Simulation summary

Ca5Ag2Cd (I4/mcm)
functional: DFT-r2SCAN
B$_{0}$: 30 GPa

Ti$_{3}$CuC (Cmcm)
functional: DFT-r2SCAN
B$_{0}$: 160 GPa

BaAu$_{2}$In$_{2}$ (Pnma)
functional: DFT-r2SCAN
B$_{0}$: 59 GPa

MnAu$_{5}$Zn$_{4}$ (P4/mmm)
functional: DFT-r2SCAN
B$_{0}$: 132 GPa

ZrTi$_{2}$Pd$_{4}$P$_{4}$ (Pm)
functional: DFT-r2SCAN
B$_{0}$: 154 GPa

Ba$_{2}$Mn$_{2}$O$_{5}$ (Pbam)
functional: r²SCAN+U
B$_{0}$: 118 GPa

NbW3S8 (Pmm2)
functional: r²SCAN+rVV10
B$_{0}$: 61 GPa

Ho$_{5}$Ir$_{2}$ (C2/c)
functional: DFT-r2SCAN
B$_{0}$: 76 GPa

Cs$_{2}$PtF$_{6}$ (P$\bar{3}$m1)
functional: DFT-r2SCAN
B$_{0}$: 25 GPa

Na3Sr (Immm)
functional: DFT-r2SCAN
B$_{0}$: 9 GPa

YNiSi$_{2}$ (Cmcm)
functional: DFT-r2SCAN
B$_{0}$: 131 GPa

BaGaBi$_{2}$ (C2/c)
functional: r²SCAN+rVV10
B$_{0}$: 33 GPa

Hf3Ge (P42/n)
functional: DFT-r2SCAN
B$_{0}$: 130 GPa

Y5Pt2O12 (C2/m)
functional: DFT-r2SCAN
B$_{0}$: 161 GPa

Sc$_{2}$AgAl (P4/mmm)
functional: DFT-r2SCAN
B$_{0}$: 84 GPa

YMnCoGe$_{2}$ (I$\bar{4}$m2)
functional: DFT-r2SCAN
B$_{0}$: 100 GPa

C2H2N10Rb2 (P21/c)
functional: r²SCAN+rVV10
B$_{0}$: 24 GPa

BaPt$_{2}$Al$_{9}$ (I4$_{1}$/amd)
functional: DFT-r2SCAN
B$_{0}$: 94 GPa

Y$_{8}$Si$_{3}$Te$_{4}$S (R$\bar{3}$m)
functional: r²SCAN+rVV10
B$_{0}$: 70 GPa

K$_{3}$TiCl$_{6}$ (P2$_{1}$/c)
functional: r²SCAN+U+rVV10
B$_{0}$: 22 GPa

Ca$_{2}$Ni$_{5}$Ga$_{4}$ (Fmmm)
functional: DFT-r2SCAN
B$_{0}$: 100 GPa

Y$_{2}$Pd$_{3}$ (Immm)
functional: DFT-r2SCAN
B$_{0}$: 105 GPa

NiGa$_{2}$S$_{4}$ (C2)
functional: DFT-r2SCAN
B$_{0}$: 52 GPa

Zr$_{2}$Pd$_{2}$Au (Cmcm)
functional: DFT-r2SCAN
B$_{0}$: 150 GPa